DFT results

formula, space group, method, magnetic moment [μB/atom]
LiSr2AgSb2, Pmmn, r2SCAN meta-GGA, 0.00